formula	symmetry	system	method	²⁷Al CQ [MHz]	net unpaired spin inside the atomic Voronoi polyhedron [electrons]
wurtzite aluminum nitride	P63mc, no. 186	aluminum-site calcium (CaAl), charge +1, spin 1, about Cs symmetry, nucleus: Al with 4 N at 1.85 to 1.91 Å, 1.91 Å from the atom with the most spin, mean of 2 alike	r²SCAN on HSE06 geometries	5.71	-0.006